Calculated properties

Q: What does r2SCAN+rVV10 give for Ca(SCN)2·4H2O [P3_221]?
A: The modulus of hydrostatic compression is 24.4 GPa.

Task: estimate the r²SCAN result for BiPdO3 [P21/m].
Answer: modulus of hydrostatic compression 130 GPa

Q: What does r²SCAN give for BiPdSbO6 [P-31c]?
A: The modulus of hydrostatic compression is 145 GPa.

Q: What does r²SCAN give for ZrCo5Si3 [P63/m]?
A: The modulus of hydrostatic compression is 211 GPa.

Task: estimate the r²SCAN result for Dy2Te4O11 [C2/c].
Answer: modulus of hydrostatic compression 57.1 GPa

Task: estimate the r²SCAN result for lithium indium double tungstate [C2/c].
Answer: modulus of hydrostatic compression 98.2 GPa

Q: What does r²SCAN give for NiPtCuGa [F-43m]?
A: The modulus of hydrostatic compression is 196 GPa.

Q: What does r²SCAN give for cubic perovskite barium ruthenium trioxide?
A: The modulus of hydrostatic compression is 169 GPa.

Q: What does r²SCAN give for KY3F10 [Fm-3m]?
A: The modulus of hydrostatic compression is 94.2 GPa.

Q: What does r²SCAN give for TiCoAl2 [P4/mmm]?
A: The modulus of hydrostatic compression is 126 GPa.

Task: estimate the r2SCAN+rVV10 result for Bi2Se2S [Pnma].
Answer: modulus of hydrostatic compression 33.7 GPa

Task: estimate the r²SCAN result for Pr2SiO4(CN2) [P-1].
Answer: modulus of hydrostatic compression 87.5 GPa

Q: What does r²SCAN give for SnGe2Si [I-42d]?
A: The modulus of hydrostatic compression is 68.3 GPa.

Q: What does r²SCAN give for RhPt2Au [R-3m]?
A: The modulus of hydrostatic compression is 210 GPa.

Task: estimate the r²SCAN result for CuNi4S8 [F-43m].
Answer: modulus of hydrostatic compression 83.1 GPa

Task: estimate the r²SCAN result for RaGe6N8 [Imm2].
Answer: modulus of hydrostatic compression 133 GPa